| Formula | Space group | Case | measured | Theory | Remark | Result |
|---|---|---|---|---|---|---|
| In2O3 | R3m | - | In2O3 (bixbyite, Ia-3): band gap = 2.75 eV (indirect) | DD-RSH-CAM | - | calculated band gap 2.70 eV |
| Sn2AuSb | R3m | - | - | HSE06 | - | density of states within about 0.2 eV of the Fermi level 0.452 states/eV per atom; mean Fermi velocity 9.019 10⁵ m/s |
| Sc2IrCu | Fm-3m | +1.6% biaxial strain in the (110) plane | - | MACE-MPA-0 (machine-learned potential) | without LO-TO splitting | top optical phonon 209 cm⁻¹ |
| NiTa3 | Pm-3n | - | - | SevenNet-l3i5 (machine-learned potential) | - | shear modulus (Hill average) 61.18 GPa; Young's modulus (Hill average) 166.5 GPa; elastic constant C11 329.9 GPa; elastic constant C12 133.3 GPa; elastic constant C44 44.10 GPa; Poisson's ratio (Hill average) 0.360 |